First-principles data

When a Bi substitutional on Zr (Bi<sub>Zr</sub>) (12-fold site) in tetragonal zirconium telluride (Zr<sub>5</sub>Te<sub>4</sub>) in I4/m (sublattice concentration 1/15) is calculated with PET-OMat-S (machine-learned potential), the substitution energy is 1.25 eV.
We ran DFT (PBEsol) on the (10-10) surface of hexagonal Mn<sub>3</sub>Sn intermetallic in P6<sub>3</sub>/mmc (9.3-Å-thick slab) (remark: doubtful) and found that its density of states within about 0.2 eV of the Fermi level is 0.974 states/eV per atom, its spin polarisation near the Fermi level is -12.06 % and its largest spin moment on one atom is 2.551 μB.